First-principles data

Calculations on Se [C2221] with r²SCAN with spin–orbit coupling yield a undoped conductivity over relaxation time (a, 900 K) of 0.0024 ×10¹⁸ per Ω m s, a undoped conductivity over relaxation time (b, 900 K) of 0.0016 ×10¹⁸ per Ω m s and a undoped conductivity over relaxation time (c, 900 K) of 0.0027 ×10¹⁸ per Ω m s.
With HSE06 with spin–orbit coupling, we obtain for ScTaIr2Sb2 [Pmn21, No. 31] a undoped conductivity over relaxation time (600 K) of 8.1e-05 ×10¹⁸ per Ω m s and a undoped conductivity over relaxation time (900 K) of 0.0054 ×10¹⁸ per Ω m s.
With r²SCAN with spin–orbit coupling, we obtain for LuAl3C3 [P63/mmc, No. 194] (remark: The undoped crystal's own electrons and holes change the coefficient by 10 μV/K or more up to 10¹⁹ per cm³ at 600 K and up to 10²⁰ at 900 K, and the second set's often at heavier doping and lower temperature too. Those values, of which some even have their sign reversed, hang on the gap, and on giving electrons and holes the same relaxation time. r2SCAN usually makes a gap too narrow. HSE06 gives these bands a gap of 0.70 eV) a undoped conductivity over relaxation time (300 K) of 0.011 ×10¹⁸ per Ω m s, a undoped conductivity over relaxation time (600 K) of 0.43 ×10¹⁸ per Ω m s and a undoped conductivity over relaxation time (900 K) of 1.9 ×10¹⁸ per Ω m s.
Calculations on Ba2Bi2O2S3 [C2/m, No. 12] with r²SCAN with spin–orbit coupling yield a undoped conductivity over relaxation time (900 K) of 0.0011 ×10¹⁸ per Ω m s.
With r²SCAN with spin–orbit coupling, we obtain for InGaN2 [Pmc21] (remark: The undoped crystal's own electrons and holes change the coefficient by 10 μV/K or more up to 10¹⁸ per cm³ at 900 K, and the second set's often at heavier doping and lower temperature too. Those values hang on the gap, and on giving electrons and holes the same relaxation time. r2SCAN usually makes a gap too narrow. HSE06 gives these bands a gap of 1.60 eV) a undoped conductivity over relaxation time (600 K) of 0.0012 ×10¹⁸ per Ω m s and a undoped conductivity over relaxation time (900 K) of 0.037 ×10¹⁸ per Ω m s.
Calculations on Zr2TlC [P63/mmc, No. 194] with HSE06 with spin–orbit coupling yield a undoped conductivity over relaxation time (a, 300 K) of 470 ×10¹⁸ per Ω m s, a undoped conductivity over relaxation time (a, 600 K) of 470 ×10¹⁸ per Ω m s, a undoped conductivity over relaxation time (a, 900 K) of 460 ×10¹⁸ per Ω m s, a undoped conductivity over relaxation time (c, 300 K) of 65 ×10¹⁸ per Ω m s, a undoped conductivity over relaxation time (c, 600 K) of 64 ×10¹⁸ per Ω m s and a undoped conductivity over relaxation time (c, 900 K) of 64 ×10¹⁸ per Ω m s.
With r²SCAN with spin–orbit coupling, we obtain for HoB4 [P4/mbm, No. 127] (remark: The undoped crystal's own electrons and holes change the coefficient by 10 μV/K or more up to 10²¹ per cm³ at 300 K, up to 10²¹ at 600 K and up to 10²¹ at 900 K, and the second set's often at heavier doping and lower temperature too. Those values hang on the overlap, and on giving electrons and holes the same relaxation time. r2SCAN can close a real gap) a undoped conductivity over relaxation time (a, 300 K) of 170 ×10¹⁸ per Ω m s, a undoped conductivity over relaxation time (a, 600 K) of 170 ×10¹⁸ per Ω m s, a undoped conductivity over relaxation time (a, 900 K) of 170 ×10¹⁸ per Ω m s, a undoped conductivity over relaxation time (c, 300 K) of 370 ×10¹⁸ per Ω m s, a undoped conductivity over relaxation time (c, 600 K) of 370 ×10¹⁸ per Ω m s and a undoped conductivity over relaxation time (c, 900 K) of 390 ×10¹⁸ per Ω m s.
With r²SCAN with spin–orbit coupling, we obtain for SrCa3Si2 [Pmc21, No. 26] (remark: The undoped crystal's own electrons and holes change the coefficient by 10 μV/K or more up to 10¹⁸ per cm³ at 600 K and up to 10¹⁹ at 900 K, and the second set's often at heavier doping and lower temperature too. Those values, of which some even have their sign reversed, hang on the gap, and on giving electrons and holes the same relaxation time. r2SCAN usually makes a gap too narrow. HSE06 gives these bands a gap of 0.81 eV) a undoped conductivity over relaxation time (a, 600 K) of 0.020 ×10¹⁸ per Ω m s, a undoped conductivity over relaxation time (a, 900 K) of 0.30 ×10¹⁸ per Ω m s, a undoped conductivity over relaxation time (b, 600 K) of 0.0046 ×10¹⁸ per Ω m s, a undoped conductivity over relaxation time (b, 900 K) of 0.077 ×10¹⁸ per Ω m s, a undoped conductivity over relaxation time (c, 600 K) of 0.0095 ×10¹⁸ per Ω m s and a undoped conductivity over relaxation time (c, 900 K) of 0.13 ×10¹⁸ per Ω m s.